| Compound | Symmetry | System | Functional | Remark | Result |
|---|---|---|---|---|---|
| Ti₂MnRh₂AuAl₂ | P4̄m2 | - | r²SCAN | - | density of states within about 0.4 eV of the Fermi level 0.364 states/eV per atom |
| Hf | Im-3m | - | LDA (VWN) | - | density of states within about 0.4 eV of the Fermi level 1.913 states/eV per atom |
| La₂Ag₃GaAl₄ | P4̄m2 | neutral lanthanum-site vacancy, 30 atoms/cell | r²SCAN+SOC | - | density of states within about 0.4 eV of the Fermi level 0.456 states/eV per atom |
| MgGa5 | R32 | neutral Ga-on-Mg antisite, 24-atom cell | PBEsol | - | density of states within about 0.4 eV of the Fermi level 0.370 states/eV per atom |
| Sr₄Pt₃P | Pmm2 | hafnium atom occupying a strontium lattice site (next to 4 P and 3 Pt), substitution level 1/16 | PBEsol | - | density of states within about 0.4 eV of the Fermi level 0.401 states/eV per atom |
| MnFeCo₂ | I4̄m2 | neutral iron on the manganese site, 32 atoms/cell | HSE12 | - | density of states within about 0.4 eV of the Fermi level 0.191 states/eV per atom; spin polarisation near the Fermi level -15.97 %; net spin moment of the cell 81.76 μB; largest spin moment on one atom 3.858 μB |
| ZrCu₂Ga | Fm3̄m | silicon atom occupying a gallium lattice site, substitution level 1/8 | LDA | - | density of states within about 0.4 eV of the Fermi level 0.313 states/eV per atom |
| TiTaNbCo₉ | P4mm | neutral tantalum-site vacancy, 48 atoms/cell | r²SCAN | - | density of states within about 0.4 eV of the Fermi level 0.718 states/eV per atom; spin polarisation near the Fermi level -83.88 %; net spin moment of the cell 30 μB; largest spin moment on one atom 1.408 μB |
| Nb2Mn3Pd | P63/mmc | Ag substituting for Pd, 1 in 6 | r²SCAN | doubtful: the average over energy may be far from the value at the Fermi level itself, and can even change the other way | density of states within about 0.4 eV of the Fermi level 0.875 states/eV per atom |
| Hf₅Ti₂C₇ | P1̄ | neutral carbon self-interstitial, 42 atoms/cell | PBEsol | - | density of states within about 0.4 eV of the Fermi level 0.167 states/eV per atom |
| TiRhZn | P-3m1 | - | BEEF-vdW | - | density of states within about 0.4 eV of the Fermi level 0.615 states/eV per atom |
| RbLiHgF₆ | P312 | neutral fluorine self-interstitial, 27 atoms/cell | r²SCAN | - | density of states within about 0.4 eV of the Fermi level 0.408 states/eV per atom |